Simulation summary

CaLaMo2O8 (I-4) | r2SCAN+U | quadrupole coupling size (La): 18.8 MHz | highest NQR line (La): 4.04 MHz
AlC2TaTi2 (P63/mmc) | r²SCAN | quadrupole coupling size (Ta): 430 MHz | highest NQR line (Ta): 92.1 MHz | field gradient Vzz (Al): -4.24 ×10²¹ V/m² | field gradient's asymmetry (Al): 0.00 | quadrupole coupling size (Al): 15.0 MHz | highest NQR line (Al): 4.51 MHz
AsCs2Cu (Cmcm) | r2SCAN+rVV10 | quadrupole coupling size (Cu): 50.9 MHz | highest NQR line (Cu): 25.6 MHz | field gradient Vzz (As): 1.28 ×10²¹ V/m² | field gradient's asymmetry (As): 0.83 | quadrupole coupling size (As): 9.62 MHz | highest NQR line (As): 5.33 MHz
AcRbTe3Zn (P21/m) | r2SCAN+rVV10 | quadrupole coupling size (Zn): 7.44 MHz | highest NQR line (Zn): 2.23 MHz | field gradient Vzz (Ac): 9.62 ×10²¹ V/m² | field gradient's asymmetry (Ac): 0.24
ordered Hf0.5Ti1.5Mn (P4/mmm) | r²SCAN | quadrupole coupling size (Mn): 2.98 MHz | highest NQR line (Mn): 0.894 MHz
K4O12Pu3Sc (I4/m) | r2SCAN+U | quadrupole coupling size (Sc): 15.4 MHz | highest NQR line (Sc): 3.29 MHz
AlCa2Ir2Zn (Ibam) | r²SCAN | quadrupole coupling size (Zn): 3.01 MHz | highest NQR line (Zn): 0.880 MHz | field gradient Vzz (Al): 0.75 ×10²¹ V/m² | field gradient's asymmetry (Al): 0.97 | quadrupole coupling size (Al): 2.64 MHz | highest NQR line (Al): 0.703 MHz
Mg2NiO8Ta2 (C2/c) | r2SCAN+U | quadrupole coupling size (Ni): 8.76 MHz | highest NQR line (Ni): 4.38 MHz | field gradient Vzz (Ta): 14.6 ×10²¹ V/m² | field gradient's asymmetry (Ta): 0.35 | quadrupole coupling size (Ta): 1115 MHz | highest NQR line (Ta): 236 MHz
Ba2HfLaO6 (C2/m) | r²SCAN | quadrupole coupling size (La): 17.8 MHz | highest NQR line (La): 3.73 MHz | field gradient Vzz (Hf): -3.66 ×10²¹ V/m² | field gradient's asymmetry (Hf): 0.55 | quadrupole coupling size (Hf): 298 MHz | highest NQR line (Hf): 61.9 MHz
Co3Mn2Zn (Cmmm) | r²SCAN | quadrupole coupling size (Zn): 6.69 MHz | highest NQR line (Zn): 2.00 MHz
C6H14Cl2CuN6O4 (P21/c) | r2SCAN+rVV10 | quadrupole coupling size (Cl): 21.5 MHz | highest NQR line (Cl): 10.9 MHz
BiGa3Pd4Sr2 (P-4m2) | r²SCAN | quadrupole coupling size (Bi): 375 MHz | highest NQR line (Bi): 62.6 MHz